## tetragonal Cu4La3P4O2 (I4/mmm, No. 139), (101) facet, 7.9 Å thick
N12 results
DOS within ~0.2 eV of E_F: 0.277 states/eV per atom

## tetragonal Pd7GaAs2 (palladium gallium arsenide) (I4/mmm, No. 139)
DFT-PBEsol results
lowest zone-center optical phonon frequency (negative if imaginary): 72.55 cm^-1

## tetragonal SnAgBaNaSe4 (I-4, No. 82), (100) facet, 11.1 Å thick
DFT (r2SCAN) results
E_vac − E_CBM: 4.00 eV

## cubic intermetallic ZrCoNiSn (F-43m, No. 216), point defect Ir_Co, 1 out of 8
DFT (r2SCAN) results
remark: doubtful: a missing or small moment may come from starting with too little spin, or none
substitutional energy: -0.77 eV

## rhombohedral GaAlP2 (gallium aluminum phosphide) (R-3m, No. 166), (11-20) facet, 7.7 Å thick
DFT (LDA) results
E_vac − E_CBM: 4.41 eV

## cubic intermetallic V7Ni (Im-3m, No. 229), neutral point defect Vac_V (next to 2 Ni and 6 V), periodic cell with 32 atoms
vdW-DF3-opt2 results
DOS within ~0.4 eV of E_F: 1.402 states/eV per atom

## LaSb (P4/mmm), (110) surface, 11.7 Å film
MGGAC results
remark: doubtful
work function φ: 3.46 eV

## monoclinic Cu4MgCaSi2Se6Te2 (Cm, No. 8)
PBEsol+D3(BJ) results
remark: doubtful: it includes the strain energy of another functional's geometry
enthalpy of formation: -0.43 eV atom⁻¹

## hexagonal Ba2Ga3Si (barium gallium silicide) (P-6m2, No. 187), (11-20) facet, 4.3 Å thick
hybrid DFT (HSE06) results
work function φ: 2.91 eV

## orthorhombic intermetallic TaMoCo5Al (Amm2, No. 38), neutral point defect H_i, 32-site supercell, all Δμ = 0 relative to the elemental phases
DFT-PBEsol results
formation enthalpy: 0.03 eV

## triclinic intermetallic Zr5ScNbRh5 (P1, No. 1), dopants close together
hybrid DFT (HSE06) results
DOS within ~0.4 eV of E_F: 0.490 states/eV per atom

## KLiHgF6 (P312), (11-20) surface, 5.4 Å film
DFT (r2SCAN) results
γ_surf: 0.22 J/m²

## tetragonal intermetallic Au14ZnIn (P4/mmm, No. 123), point defect Ag_Au (site 2 of 5), 1 out of 28
DFT-PBEsol results
DOS within ~0.4 eV of E_F: 0.318 states/eV per atom

## Sr2In2O5 (strontium indium oxide), slab cut parallel to the (100) plane, approximately 14 Å thick, indexed in the ordered unit cell, with Pb on the outermost Sr sites
DFT (r2SCAN) results
calculated lowest direct bandgap: 2.725 eV

## Au2SnBi (Pmmn)
WC results
enthalpy of formation: -0.05 eV atom⁻¹

## PdNi2P (Cmcm), (001) surface, 9.7 Å film
DFT-PBEsol results
work function φ: 4.32 eV

## orthorhombic intermetallic Ti2Al3 (Fmmm, No. 69)
PBEsol+DMFT results
calculated E_gap: 0.00 eV

## monoclinic Sc4BBrCl4 (C2/m, No. 12), neutral point defect B_Cl (4-fold site), periodic cell with 30 atoms
DFT (r2SCAN) results
DOS within ~0.4 eV of E_F: 0.307 states/eV per atom

## rhombohedral BiLaO3 (bismuth lanthanum oxide) (R3c, No. 161)
hybrid DFT (HSE06) results
enthalpy of formation: -2.36 eV atom⁻¹

## NiAs-type AlAs, point defect Pb_Al, 1 out of 18
DFT-PBEsol results
DOS within ~0.4 eV of E_F: 0.255 states/eV per atom

## Ca2PdRh3Ge2P2 (C2)
BEEF-vdW results
DOS within ~0.4 eV of E_F: 0.569 states/eV per atom
CaRh2GeP–CaPd2GeP mixing energy (I4mm endmembers as reference): 18.63 meV per atom

## cubic intermetallic MgAgBi (F-43m, No. 216)
DFT (r2SCAN) results
enthalpy of formation: -0.14 eV atom⁻¹

## trigonal MgZnO2 (magnesium zinc oxide) (P3m1, No. 156), neutral point defect He_i, 36-site supercell, all Δμ = 0 relative to the elemental phases
SCAN results
remark: doubtful: it includes the strain energy of another functional's geometry
formation enthalpy: 1.05 eV

## monoclinic In3GaAl2Sb6 (indium gallium aluminum antimonide) (P2, No. 3), point defect Zn_Al, 1 out of 4
DFT (r2SCAN) results
lattice constant a: 6.313 Å
cell length b: 6.371 Å
lattice constant c: 10.02 Å
⟨d_NN⟩ (dopant site, 4-fold coordination): 2.650 Å
volume change per atom: -0.560 %